Computed values

crystal, space group, functional, mass density [g/cc], energy of cohesion [eV/atom], total DOS at the Fermi energy [per eV per atom]
Na₂AuIn, Cmcm, r²SCAN, 6.00, 2.24, 0.372